Crystal	Functional	Result
XeIF7 (112) [I4/m]/CdS (110) [F-43m] interface	r2SCAN+rVV10	ideal work of separation (W_sep) 0.264 J/m2; smallest cross-interface atomic separation 2.53 Å; interface dipole barrier -0.189 eV
Bi2TeO6 (010) [Cmce]/Si (100) [Fd-3m] interface	r2SCAN+rVV10	ideal work of separation (W_sep) 3.82 J/m2; smallest cross-interface atomic separation 1.63 Å; interface dipole barrier 1.17 eV
CdSe (111)A [F-43m]/Bi2Se3 (0001) [R-3m] interface	r2SCAN+rVV10	ideal work of separation (W_sep) 0.378 J/m2; smallest cross-interface atomic separation 3.01 Å
Pbcn W2C(010) on P63/mmc Mg(10-10)	r2SCAN+rVV10	ideal work of separation (W_sep) 3.24 J/m2; smallest cross-interface atomic separation 2.09 Å